First-principles data

PBEsol ΔSCF on HSE06+D3(BJ) geometries gives an S atom (bonded to 3 Mo at 2.36 to 2.37 Å; 3.2 Å from the defect's centre; 1.5 Å into the monolayer MoS2 from the other interface) at an S vacancy (charge -1; spin moment 1 μB; 1.6 Å into the monolayer MoS2 from the interface) in a stack of amorphous Al2O3/monolayer MoS2 stack (remark: atoms' shifts narrowly missed their lab check; one small model of the interface) an initial-state contribution to the S 2p core-level shift relative to the same atom without the defect of -0.66 eV and a contribution of final-state screening to the sulfur 2p XPS shift compared with the same atom without the defect of 0.11 eV.